First-principles data

Within HSE12, YZnGa [#186] (at p = 12 GPa) (remark: without LO-TO splitting) is found to have a top optical phonon of 256 cm⁻¹.
BaSrCu4O6 [#12] was studied in PBEsol, where its shear modulus (Hill average) equals 44.95 GPa, its Young's modulus (Hill average) equals 117.2 GPa, its energy of mixing from SrCu2O3 and BaCu2O3 in the Cmmm structure equals 9.299 meV/atom, its Poisson's ratio (Hill average) equals 0.304, its longitudinal speed of sound in a polycrystal equals 5.272 km/s and its transverse speed of sound in a polycrystal equals 2.797 km/s.
Within RS-DDH, bismuth oxyiodide (BiOI) [#12] is found to have a calculated smallest direct gap of 2.311 eV. In the lab, BiOI (P4/nmm) shows a smallest direct gap of 1.94 eV (298 K, optical absorption).
Fe7Al2 [#164] (at p = 6 GPa) was studied in PBEsol+SOC, where its net moment equals 1.6 μB per atom.
Within r2SCAN, HfMo2CN2 [#107] is found to have a calculated band gap of 0.0 eV.
MnWV4 [#216] was studied in MACE-MPA-0 (machine-learned potential), where its longitudinal speed of sound in a polycrystal equals 5.319 km/s, its transverse speed of sound in a polycrystal equals 2.823 km/s and its elastic Debye temperature equals 388.8 K.
CdMgZnTe3 [#9] was studied in HSE06, where its calculated band gap equals 2.3 eV.
GaAl3N4 [R-3m] (+0.75% uniaxial strain along [1-100]) was studied in r2SCAN (remark: without LO-TO splitting), where its top optical phonon equals 833 cm⁻¹.
Within r2SCAN, TiAlCu2 [#129] is found to have a density of states within about 0.2 eV of the Fermi level of 0.552 states/eV per atom.
Within r2SCAN, MoSn3S6Se2 [#12] is found to have a volume of 24 Å³ per atom.
Within r2SCAN, Pb4Zn2Se3Te3 [Cm] (on the lattice of Pb4Cd2Se3Te3) is found to have a calculated smallest direct gap of 0.771 eV.
Within r2SCAN, InTiAl2Sb4 [#82] (remark: doubtful: the run may have ended in a false, metastable or unconverged electronic or spin state) is found to have a lowest optical phonon at the zone centre (negative if imaginary) of -131.5 cm⁻¹.